First-principles data

tetragonal Al6GaCuLa2 in P4mm, no. 99 | r2SCAN | unscreened Drude plasma energy: 2.91 eV | smallest eigenvalue of the unscreened plasma frequency tensor: 2.53 eV | lowest bulk plasmon energy: 13.68 eV | −Re(ε)/Im(ε) at a wavelength of 633 nm: 0.12 | solar energy absorption of an opaque layer: 37 % | luminous transmittance of a 10 nm thick film: 18 %
Heusler-type trimanganese silicide | r2SCAN | unscreened Drude plasma energy: 3.15 eV | lowest bulk plasmon energy: 21.43 eV | solar energy absorption of an opaque layer: 50 % | luminous transmittance of a 10 nm thick film: 26 % | average imaginary part of the interband relative permittivity (800–2500 nm): 27